LiO$_{6}$Si$_{2}$Ti pyroxene (001) surface, 7.4 Å thick layer
functional: HSE06
surface energy: 1.88 J/m²

Ag$_{5}$La$_{4}$Pd$_{2}$ (P2/m, monoclinic)
functional: r²SCAN
a: 7.503 angstrom
cell length b: 3.978 angstrom
c lattice constant: 9.235 angstrom
volumetric mass density: 7.907 g/cm3
mean nearest-neighbour distance: 2.902 angstrom
β (conventional cell): 94.80 °

Co3PdNi3 (I4mm)
functional: WC
magnetic moment: 1.05 μB per atom

ordered BeSe$_{0.5}$Te$_{0.5}$ (P$\bar{4}$m2, tetragonal), $\mathrm{V_{Se}}^{×}$, pure-element reservoirs, 32-atom supercell
functional: MACE-MPA-0 (machine-learned potential)
formation energy: 4.07 eV

K3NbO2S2 (Fmm2), (110) surface, 6.9 Å film
functional: r²SCAN
valence band maximum below the vacuum level: 5.43 eV

CuRhSnTi (F$\bar{4}$3m, cubic)
functional: HSE06
calculated largest eigenvalue gap in the neighborhood of the Fermi level: 0.280 eV
calculated energy gap between occupied and unoccupied states: 0.280 eV

Hg$_{2}$MgTe$_{5}$Zn$_{2}$ (100) surface (Imm2, orthorhombic), 4.4 Å thick layer
functional: HSE06
calculated minimum vertical band gap: 2.261 eV

Ca2FePbO6 (P21/c)
functional: PBEsol+DMFT
remark: not the ground state
largest screened d-shell local moment in the paramagnetic phase: 3.816 μB
instantaneous d-shell moment (maximum over sites): 3.941 μB

Hf$_{2}$Se$_{6}$Ta, $\mathrm{Hf_{Ta}}^{×}$ in a sheet, periodic cell with 36 atoms
functional: r²SCAN+SOC
electron work function: 5.00 eV

Cs2NaWF6 (Fm-3m), Rb substituting for Cs, 1 in 6
functional: r²SCAN
ΔE$_{sub}$: -0.01 eV

C$_{6}$HfNb$_{2}$Ti$_{3}$ (C2/m, monoclinic), $\mathrm{Si_{C}}$ (site 2 of 2), substituted fraction x = 1/18
functional: GGA-PBEsol
near-Fermi-level density of states (DOS, window half-width ≈ 0.4 eV): 0.290 states/eV per atom

InNi$_{3}$ (100) surface (I4/mmm, tetragonal), 3.8 Å thick layer
functional: PBEsol+SOC
near-Fermi-level density of states (DOS, window half-width ≈ 0.2 eV): 1.472 states/eV per atom
largest local magnetic moment (spin contribution): 0.488 μB
max. abs. orbital moment on a single atom: 0.056 μB

Al$_{2}$Ga$_{6}$N$_{5}$P$_{3}$ (Cm, monoclinic), $\mathrm{Sn_{P}}$ (site 3 of 3), substituted fraction x = 1/6
functional: GGA-PBEsol
near-Fermi-level density of states (DOS, window half-width ≈ 0.4 eV): 0.083 states/eV per atom

Ag$_{2}$Au$_{4}$HgInMg$_{4}$ (P2/m, monoclinic)
functional: PET-MAD-S 1.6 (machine-learned potential)
B$_{0}$: 80 GPa

tetragonal BeCdSi2P4 (No. 82)
functional: HSE06
hole effective mass m$_{h}$* harmonically averaged over directions: 0.322 mₑ

Ba2InO4 (I4/mmm), (001) surface, 6.6 Å film
functional: GGA-PBEsol
calculated VBM–CBM gap: 0.00 eV

Rb2PdH4 (P42/mnm)
functional: HSE06
calculated minimum vertical band gap: 4.333 eV

Ge$_{4}$Nb$_{4}$TaZr (P4/m, tetragonal)
functional: MS-PBEl
remark: doubtful: the average over energy may be far from the value at the Fermi level itself, and can even change the other way
near-Fermi-level density of states (DOS, window half-width ≈ 0.4 eV): 0.508 states/eV per atom

Al$_{3}$BGaInP$_{6}$ (Cm, monoclinic)
functional: r²SCAN
ΔE$_{f}$: -0.43 eV per atom

AgAlTe2 (I-42d)
functional: DD-RSH-CAM
calculated largest eigenvalue gap in the neighborhood of the Fermi level: 2.245 eV
calculated energy gap between occupied and unoccupied states: 2.245 eV
observed: band gap = 2.2 eV (chalcopyrite)

Ir4Rh3 (I4/mmm)
functional: r²SCAN
volume: 14.1 Å³ per atom

MoZn$_{4}$Zr (F$\bar{4}$3m, cubic), $\mathrm{Zr_{Zn}}^{×}$, pure-element reservoirs, 24-atom supercell
functional: vdW-DF-cx
remark: doubtful: it includes the strain energy of another functional's geometry
formation energy: 1.19 eV

α-quartz SiO2 (P3221), Au substituting for Si, 8.33% Au
functional: GGA-PBEsol
calculated largest eigenvalue gap in the neighborhood of the Fermi level: 2.520 eV
calculated energy gap between occupied and unoccupied states: 0.000 eV
observed: undoped SiO2 (quartz, P3121): band gap = 9.0 eV (approximate)

AsCrPd (001) surface (Pnma, orthorhombic), 11.3 Å thick layer
functional: GGA-PBEsol
mean nearest-neighbour distance: 2.462 angstrom
slab thickness d between the centres of the outermost atoms: 9.612 angstrom
min. internuclear distance: 2.402 angstrom